{"formula": "F6KSrV", "sg": "P-31c", "xc": "HSE", "maximum absolute local magnetic moment on V (atomic-sphere integration) [μ_B]": 1.55}
{"formula": "GaNbNi", "sg": "F-43m", "xc": "HSE", "calculated smallest valence-to-conduction band separation at the same k-point [eV]": 0.21, "calculated E_g (with SOC) [eV]": 0.16}